[vdW-DF2] SnGeSSe₃ [Cm], two-dimensional (2D) nanosheet, 2 layers (remark: doubtful): ionization energy = 5.9 eV
[PBEsol] Pb₃ZnSTe₂Se [Pm]: theoretical E_gap = 0.5 eV